Calculations on B20 manganese monosilicide (No. 198) ((001) plane strained biaxially by +1%) with PW91 yield a density of states within about 0.2 eV of the Fermi energy of 0.639 states/eV per atom, a DOS spin polarization near E_F of -46.10 % and a largest single-site spin moment (m_max) of 0.954 μ_B. Experiment gives unstrained MnSi (B20, P213) an ordered moment of 0.4 μB (for Mn, approximate, helical ordered state). Calculations on ordered AlAs0.5Sb0.5 (No. 8) with GGA-PBEsol yield a density of states within about 0.2 eV of the Fermi energy of 0.363 states/eV per atom. With GGA-PBE, we obtain for rhombohedral antimony (remark: doubtful) a density of states within about 0.2 eV of the Fermi energy of 0.062 states/eV per atom. With GGA-PBE, we obtain for ordered Sn0.1Ge0.7Si0.2 (No. 160) ((0001) plane strained biaxially by -2%) a density of states within about 0.2 eV of the Fermi energy of 0.077 states/eV per atom, a strain energy per atom of 9.236 meV/atom and a mean in-plane stress σ_∥ (positive = tensile) of -2.984 GPa. With rev-vdW-DF2, we obtain for AlBNP (No. 156) (in the GaBNP lattice) a density of states within about 0.2 eV of the Fermi energy of 0.137 states/eV per atom. With GGA-PBEsol, we obtain for GaSbP2 (No. 115) a density of states within about 0.2 eV of the Fermi energy of 0.496 states/eV per atom and an avg. Fermi velocity v_F of 5.521 10⁵ m/s. With GGA-PBEsol, we obtain for CuSbCl2I2 (No. 156) (under 3 GPa) a density of states within about 0.2 eV of the Fermi energy of 0.511 states/eV per atom. Calculations on MnFeGe (No. 194) ((0001) plane strained biaxially by +1%) with GGA-PBEsol yield a density of states within about 0.2 eV of the Fermi energy of 0.817 states/eV per atom, a DOS spin polarization near E_F of 1.17 %, a largest single-site spin moment (m_max) of 2.256 μ_B, a strain energy per atom of 3.715 meV/atom and a mean in-plane stress σ_∥ (positive = tensile) of 4.902 GPa. Calculations on AgIn (No. 156) (+1.6% uniaxial deformation along [0001], cell otherwise fixed) with GGA-PBE (remark: doubtful) yield a density of states within about 0.2 eV of the Fermi energy of 0.337 states/eV per atom. Calculations on LiGaGe (P63mc) (+2% biaxial strain in the (0001) plane) with rSCAN (remark: doubtful) yield a density of states within about 0.2 eV of the Fermi energy of 0.044 states/eV per atom. With GGA-PBE, we obtain for CoPt2PdSi4 (Pm) a density of states within about 0.2 eV of the Fermi energy of 0.299 states/eV per atom. With LDA, we obtain for 2H-elemental silver ((10-10) plane strained biaxially by +2.4%) a density of states within about 0.2 eV of the Fermi energy of 0.284 states/eV per atom, an avg. Fermi velocity v_F of 13.27 10⁵ m/s and a mean in-plane stress σ_∥ (positive = tensile) of 3.478 GPa. Calculations on a freestanding sheet of SnMo2S4TeSe with GGA-PBEsol yield a density of states within about 0.2 eV of the Fermi energy of 0.240 states/eV per atom. With GGA-PBE, we obtain for CoPd3Fe2 (No. 38) a density of states within about 0.2 eV of the Fermi energy of 1.018 states/eV per atom, a DOS spin polarization near E_F of -74.05 % and a largest single-site spin moment (m_max) of 2.965 μ_B. Calculations on PbSi2Ge3 (No. 119) with GGA-PBEsol (remark: doubtful) yield a density of states within about 0.2 eV of the Fermi energy of 0.072 states/eV per atom. Calculations on YRu3Si2 (No. 191) ((10-10) plane strained biaxially by +1.5%) with GGA-PBEsol (remark: doubtful) yield a density of states within about 0.2 eV of the Fermi energy of 0.839 states/eV per atom. Calculations on Hf2RuN3 (No. 139) with RPBE yield a density of states within about 0.2 eV of the Fermi energy of 0.339 states/eV per atom. With LDA, we obtain for Ga3Te2S (No. 139) (under 3 GPa) a density of states within about 0.2 eV of the Fermi energy of 0.418 states/eV per atom. With vdW-DF2, we obtain for TiMoS4 (No. 187) (remark: doubtful) a density of states within about 0.2 eV of the Fermi energy of 0.194 states/eV per atom. Calculations on L12 LuAl3 with GGA-PBEsol yield a density of states within about 0.2 eV of the Fermi energy of 0.343 states/eV per atom. Calculations on Ga3AlN2As2 (No. 156) (under 5 GPa) with r²SCAN+D3(BJ) yield a density of states within about 0.2 eV of the Fermi energy of 0.116 states/eV per atom. With PBE+D3(BJ), we obtain for HfMoSe3Te (No. 156) a density of states within about 0.2 eV of the Fermi energy of 0.398 states/eV per atom. With r²SCAN, we obtain for WTi3Si3Ge (No. 6) ((001) plane strained biaxially by +1.2%) a density of states within about 0.2 eV of the Fermi energy of 0.497 states/eV per atom, a strain energy per atom of 3.008 meV/atom and a mean in-plane stress σ_∥ (positive = tensile) of 2.381 GPa. With r²SCAN, we obtain for PtSi (platinum silicide) (No. 198) a density of states within about 0.2 eV of the Fermi energy of 0.213 states/eV per atom. With LAK, we obtain for ZnPbS2 (P4mm) (remark: doubtful) a density of states within about 0.2 eV of the Fermi energy of 0.049 states/eV per atom. With r²SCAN, we obtain for PtCu4 (No. 166) a density of states within about 0.2 eV of the Fermi energy of 0.321 states/eV per atom. With GGA-PBEsol, we obtain for GaAlNAs (P3m1) (-1.6% biaxial strain in the (0001) plane) a density of states within about 0.2 eV of the Fermi energy of 0.155 states/eV per atom, a strain energy per atom of 5.565 meV/atom and a mean in-plane stress σ_∥ (positive = tensile) of -3.177 GPa. Calculations on FeS (ferrous sulfide) (No. 194) (under 2 GPa) with rSCAN (remark: doubtful) yield a density of states within about 0.2 eV of the Fermi energy of 0.758 states/eV per atom and an avg. Fermi velocity v_F of 3.138 10⁵ m/s. Calculations on Hf5CN4 (No. 166) (-2.4% biaxial (0001) strain at constant perpendicular cell length) with GGA-PBE yield a density of states within about 0.2 eV of the Fermi energy of 0.267 states/eV per atom, a strain energy per atom of 28.16 meV/atom and a mean in-plane stress σ_∥ (positive = tensile) of -16.51 GPa. Calculations on RuIrNiSi6 (I4mm) with GGA-PBE yield a density of states within about 0.2 eV of the Fermi energy of 0.414 states/eV per atom. With GGA-PBEsol, we obtain for rock-salt AgF (Fm-3m) (+1% biaxial strain in the (110) plane) (remark: doubtful) a density of states within about 0.2 eV of the Fermi energy of 0.213 states/eV per atom. Calculations on ordered Zr0.25Ti0.75Si (No. 25) with revPBE yield a density of states within about 0.2 eV of the Fermi energy of 0.478 states/eV per atom.